DFT results

formula, space group, method, N(E) within ~0.2 eV of E_F [states/eV per atom], spin polarization around the Fermi energy [%], largest single-site spin moment (m_max) [Bohr magnetons]
Mg₂Ti₃, No. 166, r²SCAN, 1.042, -3.60, 1.070